{"compound": "LaMn7O12", "space_group": "Im-3", "method": "DFT-r2SCAN", "cell volume per atom [Å3/atom]": 10.4}
{"compound": "TiNb2O6", "space_group": "P321", "method": "DFT-r2SCAN", "largest atomic magnetic moment [μ_B]": 0.57, "saturation magnetization [T]": 0.23, "absolute DOS spin polarization at E_F [%]": 98}
{"compound": "Au6Sn7Si3P12", "space_group": "C2", "method": "r2SCAN+rVV10", "κ_ph,a (300 K, r2SCAN BTE) [W/(m K)]": 0.34, "lattice thermal conductivity along the b axis at 300 K (BTE, r2SCAN) [W/(m K)]": 0.37, "r2SCAN BTE lattice thermal conductivity along c at 300 K [W/(m K)]": 0.38, "phonon mean-free-path at a normalised accumulated thermal conductivity of 0.5 at 300 K (Peierls–Boltzmann equation, r²SCAN) [nm]": 14.4, "r2SCAN-BTE orientationally averaged lattice thermal conductivity at 300 K in the isotopically pure limit [W/(m K)]": 0.37, "fractional four-phonon contribution to the inverse lifetime of heat-carrying phonons at 300 K from Boltzmann transport theory at the r2SCAN level [%]": 24.3}
{"compound": "LiAgBeSiTe4", "space_group": "I-4", "method": "a fit to the RPA's screening (on r2SCAN's bands)", "range-separation parameter μ [Å⁻¹]": 1.17}